At the DFT-HSE06 level, BaLiIn₃ in I4̄m2, #119 shows an enthalpy of formation of -0.4 eV/atom.